Simulation summary

4H-SiC (space group P63mc), Nb_Si center, 4H, k-site Si, charge -1, 2 unpaired electrons, no electron–phonon scattering from free carriers, 1E20 cm^-3, 300 K, relaxation-time approx.
functional: r2SCAN + T-matrix and Boltzmann transport
remark: this method missed its lab check on dopants that give free carriers; the defect's scattering is probably a little low; leaves out scattering by the defect's spin or reorientation; rough, as its electronic state depends on the k-points
frequency at which the cumulative κL reaches 50% of its total: 2.5 THz
phonon mean free path ℓ at which the normalised accumulated κ is 50%: 1300 nm

diamond cubic Si (space group Fd-3m), Sr_Si center, 300 K, 1E20 defects/cm3, defect charge +1 e, 1 unpaired e⁻, Sr relaxed away from the ideal site, RTA solution without free-carrier scattering
functional: PBEsol (partly with r2SCAN force constants) + T-matrix and Boltzmann transport
remark: the same calculation in r2SCAN missed its lab check on dopants that give free carriers; leaves out scattering by the defect's spin or reorientation; rough, as its spin state depends on the k-points; rough, as an atom is too loosely held to be harmonic; rough, as it relaxed to another structure than r2SCAN's; that move may be an artifact of one k-point; sensitive to a small gap between the defect's levels
frequency at which the cumulative κL reaches 50% of its total: 2.8 THz
phonon mean free path ℓ at which the normalised accumulated κ is 50%: 33 nm

hexagonal GaN, As_i center, defects of charge +3 at 1×10²⁰ cm⁻³, 300 K, single-mode relaxation time approximation, no scattering by free electrons or holes
functional: r2SCAN + T-matrix and Boltzmann transport
remark: this method missed its lab check on dopants that give free carriers; the defect's scattering is probably a little low
frequency at which the cumulative κL reaches 50% of its total: 2.0 THz
phonon mean free path ℓ at which the normalised accumulated κ is 50%: 450 nm